Computed values

formula, space group, case, method, remark, result
diffusion of fluorine along a Σ7 (321)[-111] symmetrical tilt grain boundary in face-centered cubic iridium, -, -, DFT-r2SCAN, this method missed its lab check, segregation energy from its most stable site in bulk Ir (negative if bound) -1.66 eV
monoclinic zirconium dioxide, "P2_1/c, no. 14", "chlorine–tantalum complex (Cl_O–Ta_Zr), charge -1, spin 1/2, on the O site with 3 Zr at a mean 2.09 Å, about C1 symmetry, nucleus: O with 3 Zr at 2.04 to 2.15 Å, 3.44 Å from the atom with the most spin", DFT-HSE06, this charge is never the stable one, isotropic ¹⁷O hyperfine coupling a -4.84 MHz; axial ¹⁷O hyperfine coupling b (A∥ = a + 2b) -1.91 MHz; net spin on the atom (in its Voronoi cell) 0.023 electrons; net s spin on the atom (in its PAW sphere) 0.001 electrons; net p spin on the atom (in its PAW sphere) 0.008 electrons
bare Mo(110) surface, -, "C atom (bonded to 3 H, and to 3 Mo of the surface) of intact adsorbed CH3, adsorbed at an areal density of 0.89/nm²", PBEsol ΔSCF on r2SCAN+rVV10 geometries, -, "core-level C 1s binding energy (from the Fermi level, calibrated to one measured line) 284.30 eV"
gas-phase ion-pair formation e⁻ + Sc(allyl)3 → Sc(allyl)2⁺ + allyl⁻ + e⁻, -, -, PBE0-D3(BJ)//ωB97X-D3(BJ), not checked against measurements, thermochemical threshold energy at 0 K 7.72 eV
H_i close to the Si(001)–HfO2 boundary, -, "0.1 Å into the amorphous HfO2 from interface 2, the lower (001) face of Si against HfO2, bonded to 1 O at charge +1, bonded to 1 H at charge -1", DFT-HSE06, one site in one model; a metastable level; its rebonding leaves an atom further out short of a bond; the defect moves or rebonds away from this site; its depth differs with its charge; this method missed its lab check, transition level above valence band of Si (0/-1) 0.46 eV; transition level below conduction band of Si (0/-1) 0.67 eV; transition level above valence band of amorphous HfO2 (0/-1) 3.32 eV; transition level below conduction band of amorphous HfO2 (0/-1) 2.23 eV
Cr at the coincidence interface of Ru(0001) with β-Si3N4(0001), -, "optimal segregation site, A = 1.58 nm² per solute, coincidence lattice of 25:3 surface meshes, azimuthal rotation 30°, Si3N4 strained by 2.6% and 2.6%", DFT-r2SCAN, "an idealized interface, with no sites tried inside the Si3N4", shortest Cr-N distance from the solute 2.00 Å; shortest Cr-Ru distance from the solute 2.59 Å; Bader charge of the Cr solute 1.02 e; Hirshfeld magnetic moment of the Cr solute 2.72 μB; Voronoi volume of the Cr solute 14.7 Å³
vacant N site near the boundary between Si3N4 and GaN(1-100), -, "in a-Si3N4, 1.3 Å from interface 2, site bonded to 3 Si, EF at the GaN VBM, referenced to molecular N2", HISS, one site in one model; the defect moves or rebonds away from this site; not converged with the cell's size; not checked against measurements, formation energy (charge +3) -5.31 eV; formation energy (charge +2) -2.99 eV
MgO, Fm-3m, "Fe on Mg's site, net spin 5 μB at charge +1 and 4 μB at charge 0", DD-r2SCAN, such values missed their lab check, "relaxation energy (charge +1, from the geometry of charge 0) 1.32 eV; Huang Rhys factor (charge +1, from the geometry of charge 0) 16; effective phonon energy (charge +1, along the +1/0 configuration coordinate) 77 meV; relaxation energy (charge 0, from the geometry of charge +1) 1.34 eV; Huang Rhys factor (charge 0, from the geometry of charge +1) 17; effective phonon energy (charge 0, along the +1/0 configuration coordinate) 76 meV"